Simulation summary

monoclinic Ce₂TaMoN₆ in P2₁/c was studied in r²SCAN, where its unscreened Drude ħω_p equals 2.36 eV, its lowest unscreened intraband plasma energy over electric-field directions equals 2.15 eV, its lowest bulk plasmon energy equals 13.74 eV, its solar-weighted absorptance of an optically thick sample equals 57 %, its fraction of daylight transmitted by a 10-nm-thick film equals 29 % and its hyperbolic window width equals 0.00 eV.